First-principles data

- elemental gallium (Ga) (P-1): r2SCAN electron occupation of the 4s subshell per gallium atom 1.1, occupied Ga 4s band centre relative to EF -5.67 eV, electron occupation of the 4p subshell per gallium atom 1.8, occupied Ga 4p band centre relative to EF -4.13 eV
- Ca₈In₂Pd (C2/m): r2SCAN electron occupation of the 4d subshell per palladium atom 9.7, occupied Pd 4d band centre relative to EF -2.82 eV, electron occupation of the 5s subshell per indium atom 1.7, occupied In 5s band centre relative to EF -5.19 eV, electron occupation of the 5p subshell per indium atom 3.9, occupied In 5p band centre relative to EF -1.11 eV